With r2SCAN, we obtain for ordered Zn0.5Hg0.5SiO3 (space group #146) a minimum optical phonon frequency ω_min at the Γ point (imaginary modes negative) of 74.07 1/cm.
With r2SCAN, we obtain for FeRh2Hf (space group #123) (remark: not the ground state) a minimum optical phonon frequency ω_min at the Γ point (imaginary modes negative) of 129.1 1/cm.
Calculations on IrCr2 (space group #227) with HSE06 yield a minimum optical phonon frequency ω_min at the Γ point (imaginary modes negative) of -472.7 1/cm.
Calculations on ordered Cd0.5Zn0.5S0.875Se0.125 (space group #156) with PET-OMat-S (machine-learned potential) yield a minimum optical phonon frequency ω_min at the Γ point (imaginary modes negative) of 21.38 1/cm, a mean phonon thermal conductivity κph at a temperature of 300 K of 4.633 W/(m·K), a phonon thermal conductivity κph in the plane normal to c at room temperature of 5.031 W/(m·K), a κph ∥ c at room temperature of 3.836 W/(m·K) and an average lattice thermal conductivity of the isotopically pure crystal at room temperature of 4.760 W/(m·K).
With PBEsol, we obtain for MgAg2SiS4 (space group I-42m) a minimum optical phonon frequency ω_min at the Γ point (imaginary modes negative) of 50.71 1/cm, a ⟨ε∞⟩ of 6.158, a static refractive index n(0) averaged over directions of 2.482 and a birefringence (ne − no) of 0.141.
With HSE06, we obtain for SnAg2MgTe4 (space group #82) (-1.2% uniaxial strain along [100]) a minimum optical phonon frequency ω_min at the Γ point (imaginary modes negative) of 30.79 1/cm.
Calculations on Sn2BaTe3 (space group #164) with rVV10+SOC yield a minimum optical phonon frequency ω_min at the Γ point (imaginary modes negative) of 22.07 1/cm.
Calculations on chalcopyrite cadmium germanium phosphide (-1.5% uniaxial strain along [001]) with PET-OMat-S (machine-learned potential) yield a minimum optical phonon frequency ω_min at the Γ point (imaginary modes negative) of 62.45 1/cm.